Calculated properties

formula, case, method, remark, result
polar orthorhombic (Pca21) Hf₀.₅Zr₀.₅O₂ with Gd on 6.25% of the cation sites and compensating vacancies on 1.56% of the O sites, "(111) film at +1% biaxial strain, one quasi-random Hf15Zr15Gd2O63 cell, lowest unconstrained path found for polarization reversal in 32 formula units", r2SCAN meta-GGA, not checked against measurements, switching barrier 30.4 meV per formula unit
Y-doped wurtzite GaN with Y on 8.33% of cation sites, "(0001) film at 0% biaxial strain, one quasi-random Ga44Y4N48 cell, uniform polarization reversal through the layered hexagonal structure", DFT-LDA, not checked against measurements, "switching barrier 505.9 meV per formula unit; energy of the reversed state relative to the start, with the dopants left in place 0.3 meV per formula unit"